First-principles data

crystal & case & method & remark & shortest Sn-Te distance (Sn with 5 neighbors) [Å] & longest Sn-Te distance (Sn with 5 neighbors) [Å] \\
\hline
SnS-type SnTe monolayer & at +2% strain along the zigzag axis with the other axis held, uniform polarization reversal at fixed lattice, at the transition state & r2SCAN+rVV10 & not checked against measurements & 2.89 & 3.47 \\